First-principles data

We ran r2SCAN+rVV10 on Sn2Ge4Te7 [R-3m] and found that its mean density of states in a window of roughly ±0.4 eV centred on EF is 0.404 states/eV per atom. When a free-standing 2D crystal of orthorhombic CaSn₂S₅ [Pmmn, no. 59] (3-layer) is calculated with HISS, the calculated VBM–CBM gap is 2.78 eV. We ran PET-OMat-S (machine-learned potential) on Cd3Hg2S4Te [Imm2] and found that its softest optical mode frequency at q = 0 (negative if unstable) is 16.89 1/cm. We ran HSE06 hybrid DFT on tetragonal MoPtNi₂ [I4/mmm, no. 139] and found that its calculated VBM–CBM gap is 0.00 eV. When tetragonal HfNbSn [I4/mmm, no. 139] is calculated with rev-vdW-DF2, the mean density of states in a window of roughly ±0.2 eV centred on EF is 0.525 states/eV per atom. When a (001)-cut slab of CaIn₂Ir₄Sn₄ (thickness ≈ 14 Å, indices referred to the ordered cell, Ga substituted for the outermost Sn) is calculated with HSE06 hybrid DFT, the calculated VBM–CBM gap is 0.00 eV. When the V_C[0] defect (site 2 of 3) in rhombohedral Nb₂Ti₃C₅ [R3̄m, no. 166] (40-atom host supercell) is calculated with HSE06 hybrid DFT, the mean density of states in a window of roughly ±0.4 eV centred on EF is 0.225 states/eV per atom. When the W_Ti defect in pyrochlore Lu₂Ti₂O₇ (site fraction 1/8) is calculated with HSE06 hybrid DFT (remark: doubtful: differences from other cells or methods may come from unequal k-meshes, smearings or other settings), the highest spin magnetic moment among all atomic sites is 1.026 μ_B. We ran vdW-DF on the (100) facet of tetragonal Co₂AgCu [I4/mmm, no. 139] (3.6 Å thick film) (remark: doubtful) and found that its E_vac − EF is 4.14 eV. When the Ni_Co defect in rhombohedral Co₂Cu₅Al [R3̄m, no. 166] (x_Ni = 12.5%) is calculated with r2SCAN meta-GGA, the mean density of states in a window of roughly ±0.4 eV centred on EF is 0.466 states/eV per atom, the spin polarisation in the vicinity of the Fermi level is -39.50 %, the cell spin magnetic moment is 14.02 μ_B and the highest spin magnetic moment among all atomic sites is 2.023 μ_B. When the Se_S[0] defect in trigonal Y₂SSeH₂ [P3̄m1, no. 164] (54-atom host supercell, chemical potentials taken from the elemental phases) is calculated with PET-OMat-S+D3(BJ) (machine-learned potential), the defect formation enthalpy ΔHf is 0.65 eV. We ran sX-LDA on the (112̄0) facet of trigonal LiCaGaF₆ [P312, no. 149] (10.2 Å thick film) and found that its calculated VBM–CBM gap is 7.58 eV.